* α-Al2O3 (R-3c), C on O's site next to F on O's site, in its lowest form at each charge: DD-r²SCAN (remark: the supercell may bias an open shell's anisotropy; not checked against measurements) lowest eigenvalue of the elastic dipole tensor in charge state 0 (positive for lattice expansion) 8.3 eV, middle principal value of the elastic dipole tensor Pij at q = 0 (positive = expands the crystal) 11.7 eV, largest eigenvalue of the defect force-dipole tensor at charge 0 (positive when the defect expands the lattice) 18.6 eV
* H-saturated Ge(100)-(2×1) dimer surface, one H per dimer atom, reaction Ge-H* + Si2Cl6 → Ge-Cl* + SiH(SiCl3)Cl2 (ligand's swap with surface hydrogen; SiCl3 = trichlorosilyl), lateral cell area of 1.28 nm²: HSE06-D3(BJ)//r²SCAN+rVV10 with a ωB97M-V cluster correction (remark: not checked against measurements) adsorption energy of the reactant before it reacts (negative values mean binding) -0.72 eV, reaction energy ΔE, separated reactants → separated products 0.14 eV, energy of the adsorbed products relative to the separated reactants, before desorption -0.57 eV, desorption energy of the gaseous product 0.71 eV
* gas-phase protolysis ScCp2Cl + HCOOH → Sc(HCOO)CpCl + CpH: PBE0-D3(BJ)//ωB97X-D3(BJ) (remark: the same calculation in ωB97M-V missed its lab check on activation energies) singlet TS enthalpy relative to isolated reactants (T = 298 K) -22.7 kJ/mol
* A-type lanthanum oxide, C on the O site (C_{O}), M_tot = 2 μ_B at q = +2, M_tot = 1 μ_B at q = +1: DD-r²SCAN (remark: one charge is never the lowest (negative U); the host also self-traps holes; such values missed their lab check) PL band width W(0 K) for hole capture by the +1 state 0.45 eV
* NbSi2 (P6222), interstitial H next to a vacancy of Nb: PBEsol (remark: not checked against measurements) relative formation energy of H (most stable site = 0) under extreme Nb-rich conditions, at which a native defect forms at no energy cost 4.24 eV, relative formation energy of H (most stable site = 0) under extreme Si-rich conditions, at which a native defect forms at no energy cost 0.00 eV, formation energy above that of the most favorable H site, for chemical potentials at the middle of their allowed range 2.06 eV
* alpha-cristobalite SiO2 (101) surface carrying 4.9 × 10¹⁴ single silanols/cm², gain peak (mostly the O-C stretch of CH3 bonded to O) in the infrared difference spectrum (after less before, reacting groups only, field normal to the surface, 20 cm-1 line width) of the step O-H* + Hf(MeCp)2Me(OMe) → O-Hf(MeCp)Me(OMe)* + MeCpH, A_cell = 1.6 nm²: r²SCAN+rVV10 (remark: not checked against measurements; the product may have lower forms) ΔIIR gained per cell (equal-height single line) 49 km/mol
* amorphous In-Ga oxide (In:Ga = 1:1), O atom (bonded to 3 In and 1 Ga; to 2 In and 1 Ga without the defect; 3.77 Å from the defect) at an O vacancy holding one H (charge +1; as H on metal; the missing O was bonded to 3 In and 1 Ga; nearest metals In at 2.0 Å, In at 2.1 Å, Ga at 2.4 Å, In at 2.6 Å and In at 3.8 Å): LAK on r²SCAN geometries (remark: such values missed their lab check; a learned potential made the glass) ¹⁷O quadrupole coupling constant (C_Q) -2.79 MHz
* excess Ga atom in non-crystalline Ti38B25N37, starting positions at the largest voids, after relaxation, mean over sites: r2SCAN (remark: not checked against measurements; a learned potential made the glass) incorporation energy with respect to bulk Ga 1.15 eV
* orthorhombic (Pca2_1) HfO2(001) ferroelectric capacitor with Ti-terminated TiB2(0001) electrodes at zero bias, 8 cation monolayers, single-domain state, abrupt contacts to AlB2-type TiB2 strained onto the film, P defined relative to centrosymmetric cubic fluorite: HSE06 band edges on the r²SCAN+rVV10 line-up (remark: this method missed its lab check) conduction-band offset from the electrode Fermi level (P away from the interface) 1.51 eV, Φn (P pointing toward the interface) 1.08 eV, hole injection barrier at the electrode from which the polarization points away 4.60 eV, p-type Schottky barrier with polarisation pointing towards the interface 5.03 eV
* a single P adatom on Hf(0001): PBEsol nearest Hf neighbor distance at the minimum-energy binding site 2.52 angstrom, height above the topmost atom of the clean surface at the most stable adsorption site 1.71 angstrom, absolute value of the Hirshfeld-projected spin moment on the adatom, most stable site 0.00 μB, relative energy of the hcp site with respect to the fcc site 0.043 eV
* cubic boron nitride, B-on-N antisite (B_{N}), charge 0, spin 1, about Cs symmetry, nucleus: B with 3 N at 1.53 to 1.55 Å and 1 B at 1.73 Å, 1.73 Å from the atom with the most spin, mean of 2 alike: HSE06 (remark: the ground state is unsure) CQ(¹¹B) 0.41 MHz, EFG asymmetry (Vxx − Vyy)/Vzz 0.44, integrated spin magnetization in the atom's Voronoi volume 0.265 electrons, Ns↑ − Ns↓ in the atom's PAW sphere 0.026 electrons, p-orbital spin population in the atom's PAW sphere 0.175 electrons
* one adsorbed Mg atom on the bare (110) surface of GaAs: rev-vdW-DF2 (remark: the same calculation in r2SCAN+rVV10 missed its lab check on barriers) adatom migration barrier for hopping in the most favourable direction 0.683 eV, second-lowest directional hopping barrier for surface diffusion 1.034 eV
* PZT 50/50 (R3m), Fe on the Pb site (Fe_{Pb}), Wyckoff 3a site, 9-fold coordinated by O, mean neighbour distance 2.77 Å: HSE06 (remark: a lower state may be missing; this method missed its lab check on levels) 0–0 transition energy for electron capture starting from charge state +1 2.22 eV, reorganisation energy λ for electron capture by a centre of charge +1 1.52 eV, average phonon energy for electron capture in charge state +1 73 meV, HR factor S, lower limit (e⁻ capture, charge state +1) 20.8, classical CC-diagram barrier to nonradiative electron trapping by a defect of charge +1 0.08 eV
* silicon carbide (F-43m), phosphorus on the carbon sublattice at the Si-core 90° Shockley partial dislocation, Burgers vector 1/6⟨112⟩, line along ⟨110⟩, glide plane (111), core structure: glide set, with the double-period reconstruction, one defect per 12.3 Å of line: HSE06 on r²SCAN geometries (remark: not checked against measurements) ground-state charge of the core-segregated defect with EF at the middle of the band gap 1 e, stable q (bulk site, EF − EV = Eg/2) 1 e
* amorphous In-Ga oxide (In:Ga = 1:2), Ga atom (bonded to 5 O; 3.42 Å from the defect) at interstitial H (charge -1; as H on metal; nearest metals Ga at 1.7 Å, Ga at 1.9 Å, In at 3.3 Å, Ga at 3.4 Å and Ga at 3.4 Å): HSE06 on r²SCAN geometries (remark: such values missed their lab check; a learned potential made the glass; usually not the lowest form at this charge) ⁷¹Ga quadrupole coupling C_Q (eQV_zz/h) -25.8 MHz
* HCl attack on a MoO2(OH)-OMoO2OH cluster representing MoO3 with Mo–O bond rupture in aqueous medium, pathway with the new ligand coordinating to the metal first, 3 additional explicit waters, preformed etchant complex at 1 mol/L: r²SCAN-D4/SMD//B3LYP-D4 (remark: this method missed its lab check; the metal has fewer neighbors than in many solids, so may react far more easily than its film; the metal may hold too few waters; ωB97M-V's barriers on metals are below measured ones; forms with a further bridge, which can be much lower, were left out) free energy of activation ΔG_act (25 °C, max. rise from reactants or any prior minimum) 34.7 kJ/mol, lg(k/s⁻¹) per bond from Eyring theory at 25 °C and c(preassociated etchant) = 1 mol/L 6.7
* Mg-for-Ti substitution in amorphous Ru50Ti50, averaged over sites: PBEsol on r²SCAN geometries (remark: the same calculation in r2SCAN missed its lab check; a learned potential made the glass; only 1 site gave a value; sites were chosen for an easy hop of the host's atom) vacancy-hop activation energy relative to Ti self-diffusion (migration barrier difference minus binding energy) -0.54 eV
* monoclinic hafnium oxide (P21/c), Nb–F defect pair (Nb_{Hf}–F_{i}), charge -1, spin 1/2, about C1 symmetry, nucleus: Nb with 7 O at 2.02 to 2.35 Å and 1 F at 2.50 Å, part of the defect and with the most spin: PBEsol on HSE06 geometries (remark: transition-metal guests' couplings missed their lab check; the orbital term is left out, and may be large) dipolar ⁹³Nb hyperfine coupling T (A∥ = A_iso + 2T) -87.5 MHz
* amorphous-phase As2Se3, one CO2 molecule, energetically preferred site in one glass model, centered 2.54 Å from the nearest atom of the unperturbed network, closest approach O–As at 2.93 Å, guest at rest: r²SCAN+rVV10 (remark: a learned potential made the glass) atoms-in-molecules (AIM) net molecular charge -0.10 e, greatest distance between bonded atoms of the molecule 1.169 angstrom, greatest distance moved by any atom of the glass 0.72 angstrom, glass-network distortion energy ΔE_dist 0.11 eV
* SiH2CH3 adsorbed on the Si-precovered (2.6 nm⁻²), Ni/Si-terminated (111) surface of NiSi, lateral cell area: 1.16 nm²: r²SCAN+rVV10//rev-vdW-DF2 (remark: the same calculation in rev-vdW-DF2 missed its lab check on clean surfaces) formation energy E_f with respect to gaseous CH4, SiH4 and H2 -0.53 eV, change in adsorption energy relative to the clean surface (positive = weaker binding) 0.28 eV
* one indium atom incorporated on the nickel sublattice of NiAl at 1.4 Å below the aluminum-terminated (100) face, In displaced from the lattice site after relaxation: BEEF-vdW on rescaled rev-vdW-DF2 geometries (remark: the same calculation in rev-vdW-DF2 missed its lab check on pure metals; metastable, as the impurity lies over 1 eV lower away from the site) segregation energy E_seg with respect to the same type of site at a depth of 4.3 Å (negative if this site is favoured) -0.87 eV
* gaseous SiCl(OMe)2, name: chlorodimethoxosilicon: G0W0@ωB97X-D3(BJ)//ωB97X-D3(BJ) (remark: not checked against measurements) ionisation energy of occupied level 7, counted from the highest, degenerate levels grouped 12.5 eV, ionisation energy of occupied level 8, counted from the highest, degenerate levels grouped 13.0 eV, ionisation energy of occupied level 9, counted from the highest, degenerate levels grouped 14.6 eV, ionisation energy of occupied level 10, counted from the highest, degenerate levels grouped 14.9 eV, ionisation energy of occupied level 11, counted from the highest, degenerate levels grouped 15.4 eV, ionisation energy of occupied level 12, counted from the highest, degenerate levels grouped 16.1 eV
* (2×2)-O/Ru(0001) (0.25 ML, hcp hollow), Si atom (bonded to 3 O and C) of intact adsorbed Si(nPr)(OMe)3, adsorbate coverage of 0.57 per nm²: r²SCAN ΔSCF on r²SCAN+rVV10 geometries (remark: not checked against measurements) core-level Si 2p3/2 binding-energy shift (relative to Si bonded to 3 O and C in gaseous Si(nPr)(OMe)3, after adding the adsorbate-free surface's work function) 0.33 eV, initial-state part of the Si 2p3/2 shift (relative to Si bonded to 3 O and C in gaseous Si(nPr)(OMe)3, after adding the adsorbate-free surface's work function) 2.06 eV, final-state (screening) part of the Si 2p3/2 shift (relative to Si bonded to 3 O and C in gaseous Si(nPr)(OMe)3, after adding the adsorbate-free surface's work function) -1.73 eV
* amorphous In-Ga-Zn oxide (In:Ga:Zn = 3:2:1), In atom (bonded to 6 O; 2.85 Å from the defect) at an O vacancy holding two H (charge +2; as one H on metal and a hydroxyl; the missing O was bonded to 3 In and 1 Ga; nearest metals In at 2.1 Å, In at 2.2 Å, Ga at 2.4 Å, In at 2.4 Å and Ga at 3.7 Å): r2SCAN (remark: not checked against measurements; a learned potential made the glass; without the cell's charged background, about 0.2 eV higher per unit of positive charge; with the core hole its sign may differ) initial-state In 1s core-level shift (CLS) from the mean In binding energy in the defect-free film -0.29 eV, ΔEB(In 1s, initial state) with respect to the same site in the defect-free cell 0.12 eV